Calculated properties

reaction SiH3Cl* → SiH3* + Cl* on Si-terminated C54-TiSi2(111) precovered with 3.9 (Cp) per nm², cell cross-section 1.82 nm^2 by rev-vdW-DF2 (remark: the layer has a lower arrangement that the search missed; the surface itself rearranges; DFT didn't follow the whole path) => transition-state Si–Cl bond length for the bond being broken 2.11 Å, rigid-slab imaginary frequency at the first-order saddle point, given as a positive number 24 cm^-1, net Bader charge of the adsorbate at the transition state -0.18 e, E_ZPE(TS) − E_ZPE(IS) -0.03 eV
the reaction Si2Cl6* → SiCl2SiCl3* + Cl* on Si-terminated Mo3Si(110) precovered with 7.4 Cl per nm², 1.35 nm² cell by rev-vdW-DF2 (remark: the barrier may be too high, as the path starts above the reactants' lowest state; the layer rearranges into a higher form than its reference, and a lower one may exist) => transition-state Si–Cl bond length for the bond being broken 2.31 Å, rigid-slab imaginary frequency at the first-order saddle point, given as a positive number 86 cm^-1, net Bader charge of the adsorbate at the transition state -0.26 e, E_ZPE(TS) − E_ZPE(IS) -0.02 eV